First-principles data

tetragonal AlNiNO in P4/nmm, (101) face, 6.3 Å slab / GGA-PBEsol / electron affinity: 4.30 eV
orthorhombic Ba2CdAsBi in Cmc2_1, (110) face, 4.6 Å slab / r²SCAN / electron affinity: 1.82 eV
AgSbS in Pnma, (100) surface, 18.5 Å film / r2SCAN+D3(BJ)-ATM / electron affinity: 4.39 eV
Pb5S2I6 in C2/m, sheet, 1 layer / vdW-DF-cx / electron affinity: 3.65 eV
monoclinic GaMgAs in C2, (100) face, 14.8 Å slab / MVS / electron affinity: 4.12 eV
rhombohedral PtSe2 in R-3m, 2D slab, 1-layer / optB88-vdW / electron affinity: 4.45 eV
monoclinic TaInO4 in C2/m, (001) face, 6.6 Å slab / HSEsol / electron affinity: 5.54 eV
orthorhombic ordered Mg0.5Zn0.5O in Pna2_1, (100) face, 5.7 Å slab / HSE / electron affinity: 2.85 eV
CaPb2Te3 in Immm, (010) surface, 9.6 Å film / r2SCAN+rVV10 / electron affinity: 3.37 eV
In2Ga4Te3S3 in Cm, sheet, 2 layers / vdW-DF-cx (remark: doubtful) / electron affinity: 4.39 eV
alpha-Ga2O3, (0001) face, 4.5 Å slab / HSE06@PBE / electron affinity: 3.33 eV; vs observed: Ga2O3 (C2/m): electron affinity = 4 eV (approximate)
tetragonal Fe2MnF8 in I-42m, (101) face, 8.7 Å slab / r²SCAN (remark: not the ground state) / electron affinity: 7.36 eV